First-principles data

crystal  space group  theory  remark  highest zone-center phonon [cm-1]
CaSiN2  I-42d  GGA-PBEsol  without LO-TO splitting  898
trigonal InAl5P4As2  P3m1  r²SCAN  without LO-TO splitting  469
ZrS  I41md  r²SCAN  without LO-TO splitting  340
tetragonal TiAgAl5  P4/mmm  GGA-PBEsol  without LO-TO splitting  329